crystal & system & method & remark & longitudinal sound speed along c at open circuit [km/s] \\
\hline
wurtzite ZnO with Na on 8.33% of the cation sites and B on 8.33% of the cation sites & stress-free, one quasi-random Zn40Na4B4O48 cell & PBEsol & not checked against measurements & 6.07 \\
wurtzite GaN with Be on 4.17% of the cation sites and Hf on 4.17% of the cation sites & stress-free, one quasi-random Ga44Be2Hf2N48 cell & LDA & not checked against measurements & 7.80 \\
(Sr, Si)-codoped w-GaN with Sr on 25% and Si on 25% of cation sites & stress-free, one quasi-random Ga24Sr12Si12N48 cell & LDA & not checked against measurements & 7.06 \\
wurtzite GaN containing 4.17 at.% iron relative to total cations & stress-free, one quasi-random Ga46Fe2N48 cell & r2SCAN & not checked against measurements & 8.09 \\